* NaPbIrH₆ in F-43m: LDA average high-frequency dielectric constant 5.742, n_avg (long-wavelength limit, mean over directions) 2.396, signed birefringence (nε − nω) 0.000
* Zr₄Au₄AlGa₃ in P-43m: PBEsol (remark: doubtful) average high-frequency dielectric constant 22.65, n_avg (long-wavelength limit, mean over directions) 4.759